{"formula": "SrCuSb", "sg": "P-6m2", "xc": "r2SCAN+rVV10", "formation enthalpy [eV atom⁻¹]": -0.79}
{"formula": "AmZr2F12", "sg": "C2/m", "xc": "r²SCAN", "formation enthalpy [eV atom⁻¹]": -3.85}
{"formula": "Rb2TlNpCl6", "sg": "P21/c", "xc": "r2SCAN+U", "formation enthalpy [eV atom⁻¹]": -2.12}
{"formula": "PbCuIrO5", "sg": "C2/c", "xc": "r²SCAN", "formation enthalpy [eV atom⁻¹]": -0.87}
{"formula": "LiEu2IrO6", "sg": "P2_1/c", "xc": "r²SCAN", "formation enthalpy [eV atom⁻¹]": -2.28}
{"formula": "Rb2K3AuP2", "sg": "P63/mmc", "xc": "r2SCAN+rVV10", "formation enthalpy [eV atom⁻¹]": -0.48}
{"formula": "Sr3Ca3Ag4", "sg": "Amm2", "xc": "r²SCAN", "formation enthalpy [eV atom⁻¹]": -0.24}
{"formula": "C11H15N3O5", "sg": "P21", "xc": "r2SCAN+rVV10", "formation enthalpy [eV atom⁻¹]": -0.30}